Computed values

| Compound | Space group | Theory | Result |
|---|---|---|---|
| IrPSe | No. 31 | r2SCAN meta-GGA | avg. Bader charge (Ir) 0.05 e; avg. Bader charge (P) 0.18 e; avg. Bader charge (Se) -0.24 e |
| Sc8IrAu2 | C2/m | r2SCAN meta-GGA | avg. Bader charge (Sc) 1.34 e; avg. Bader charge (Ir) -4.06 e; avg. Bader charge (Au) -3.33 e |